Computed values

1. an SnS-type monolayer of SnSe, at +2% strain along the armchair axis with the other axis held, uniform polarization reversal at fixed lattice, s is the path length over all atoms: r2SCAN+rVV10 (remark: not checked against measurements) polar displacement of the metal atoms along the armchair direction at s = 0.12 Å 0.35 Å, polar displacement of the metal atoms along the armchair direction at s = 0.26 Å 0.25 Å, polar displacement of the metal atoms along the armchair direction at s = 0.43 Å 0.12 Å, polar displacement of the metal atoms along the armchair direction at s = 0.57 Å 0.04 Å, polar displacement of the metal atoms along the armchair direction at s = 0.69 Å 0.00 Å